First-principles data

| compound | space group | system | theory | remark | formation energy [eV] |
|---|---|---|---|---|---|
| γ-K₂CO₃ | - | V(O)⁰ center (site 3 of 3), relative to the pure elements, supercell of 24 atoms | DFT (PBEsol) | - | 4.84 |
| ordered ScTe₀.₂₅Se₀.₇₅ | No. 47 | V(Sc)⁰ center (site 1 of 3), relative to the pure elements, supercell of 32 atoms | PET-OMat-S (machine-learned potential) | - | -0.08 |
| AuAgSr₂O₄ | No. 12 | Fᵢ⁰ center, relative to the pure elements, supercell of 24 atoms | MS0 | doubtful: it includes the strain energy of another functional's geometry | -1.15 |
| Au3Cu7Ga4 | P-1 | neutral Ga vacancy (next to 3 Au and 7 Cu), 28-atom cell, from the pure elements | HSE06 hybrid DFT | doubtful: it includes the strain energy of another functional's geometry | 0.95 |
| Sn₂Rh₃Ca | No. 183 | V(Rh)⁰ center, relative to the pure elements, supercell of 36 atoms | HSE06 hybrid DFT | doubtful: it includes the strain energy of another functional's geometry | 1.51 |
| PtCrMo₂N | No. 123 | V(Mo)⁰ center, relative to the pure elements, supercell of 30 atoms | DFT (PBEsol) | - | 1.43 |
| Al₅Zn₃Sr₂ | No. 115 | V(Al)⁰ center (site 3 of 4), relative to the pure elements, supercell of 30 atoms | MACE-MPA-0 (machine-learned potential) | - | 1.27 |
| AlRh₆V | No. 123 | Al(V)⁰ center, relative to the pure elements, supercell of 32 atoms | PET-MAD-S 1.6 (machine-learned potential) | - | -0.23 |
| ordered ZnS₀.₃₇₅Se₀.₅Te₀.₁₂₅ | No. 6 | V(Zn)⁰ center (site 8 of 8), relative to the pure elements, supercell of 32 atoms | TM | doubtful: it includes the strain energy of another functional's geometry | 2.53 |
| YCa₆Se₈ | No. 225 | V(Se)⁰ center (5-fold site), relative to the pure elements, supercell of 30 atoms | rev-vdW-DF2 | doubtful: it includes the strain energy of another functional's geometry | 1.24 |
| Al₁₂V | No. 204 | Alᵢ⁰ center, Al-rich limit, 52-atom supercell | SevenNet-l3i5 (machine-learned potential) | - | 1.60 |
| AlRh₉V₂ | No. 123 | Rh(V)⁰ center, relative to the pure elements, supercell of 48 atoms | PET-OMat-S (machine-learned potential) | - | 1.81 |
| MgGaSnN3 | Cc | neutral Ga vacancy, 36-atom cell, from the pure elements | DFT-LDA | doubtful: it includes the strain energy of another functional's geometry | 8.17 |
| InPd₆Ti | No. 123 | Ti(Pd)⁰ center (next to 8 Pd and 4 Ti), relative to the pure elements, supercell of 32 atoms | HSE06 hybrid DFT | doubtful: it includes the strain energy of another functional's geometry | 0.19 |
| ordered In₀.₃₇₅Ga₀.₁₂₅Al₀.₅As | No. 8 | V(In)⁰ center (site 3 of 3), relative to the pure elements, supercell of 32 atoms | DFT-LDA | doubtful: it includes the strain energy of another functional's geometry | 3.55 |
| TaW2Mo | Immm | neutral W-on-Ta antisite, 36-atom cell, from the pure elements | PET-OMat-S (machine-learned potential) | - | 0.33 |
| Rh₅Ru₄ | No. 139 | V(Rh)⁰ center (next to 6 Rh and 6 Ru), Rh-rich limit, 27-atom supercell | DFT (PBEsol) | - | 2.76 |
| ordered YSc₁.₅Al₀.₅N₃ | No. 5 | V(Y)⁰ center (site 1 of 2), relative to the pure elements, supercell of 48 atoms | DFT (PBEsol) | doubtful | 8.36 |
| Ti3W3Al2C4 | P3m1 | neutral C vacancy (site 4 of 4), 48-atom cell, from the pure elements | r2SCAN meta-GGA | - | 2.38 |
| MnSnSe4 | C2/m | neutral Se vacancy (next to 2 Mn and 1 Sn), 36-atom cell, from the pure elements | rVV10 | - | 1.00 |
| NbHfLaN₃ | No. 11 | Hf(Nb)⁰ center, relative to the pure elements, supercell of 24 atoms | r2SCAN+SOC | doubtful: it includes the strain energy of another functional's geometry | -0.75 |
| Zn₃Y₂Ge | No. 69 | V(Y)⁰ center (next to 4 Ge and 8 Zn), relative to the pure elements, supercell of 36 atoms | PET-OMat-S (machine-learned potential) | - | 2.71 |
| La2CoAl8 | P4/mmm | neutral Al-on-La antisite, 33-atom cell, from the pure elements | MS-B86bl | doubtful: it includes the strain energy of another functional's geometry | 2.46 |
| GaLa₃O | No. 123 | Gaᵢ⁰ center, relative to the pure elements, supercell of 25 atoms | DFT-LDA | doubtful: it includes the strain energy of another functional's geometry | 0.16 |
| Bi₂AsSe | No. 166 | As(Bi)⁰ center, relative to the pure elements, supercell of 28 atoms | HSE06 hybrid DFT | doubtful: it includes the strain energy of another functional's geometry | 0.28 |
| In3GaAl3N7 | Cm | neutral N interstitial, 42-atom cell, from the pure elements | DFT (PBEsol) | - | 3.61 |
| Ti3CrC4 | R-3m | neutral Ti vacancy (site 2 of 2), 32-atom cell, from the pure elements | HSE06 hybrid DFT | doubtful: it includes the strain energy of another functional's geometry | 10.00 |
| CuHg2GaSe4 | I-42m | neutral Cu vacancy, 32-atom cell, from the pure elements | r2SCAN+rVV10 | - | 0.64 |
| CdZn5S6 | Cm | neutral Zn vacancy (site 4 of 5), 24-atom cell, from the pure elements | r2SCAN meta-GGA | - | 4.54 |
| MgCa₅ | No. 123 | V(Mg)⁰ center, Ca-rich limit, 24-atom supercell | TM | doubtful: it includes the strain energy of another functional's geometry | 0.79 |
| AgAuTe₄ | No. 13 | V(Ag)⁰ center, relative to the pure elements, supercell of 24 atoms | PET-MAD-S 1.6 (machine-learned potential) | - | 0.63 |
| TiCo4Al5 | P4/mmm | neutral Co-on-Ti antisite, 40-atom cell, from the pure elements | r2SCAN meta-GGA | doubtful: it includes the strain energy of another functional's geometry | 0.45 |